Computed values

| crystal | symmetry | system | theory | remark | m_e* [mₑ] |
|---|---|---|---|---|---|
| tetragonal F6InK3 | I4/m | - | DFT-r2SCAN | - | 0.60 |
| cubic MgO | Pm-3m | at 8 GPa | DFT-r2SCAN | - | 0.33 |
| C5H10N2O7P2 | P-1 | - | r2SCAN+D3(BJ) | doubtful | 8.03 |
| tetragonal Al2CaS4 | I422 | [100] axis strained uniaxially by +1.6% | HSEsol | - | 0.46 |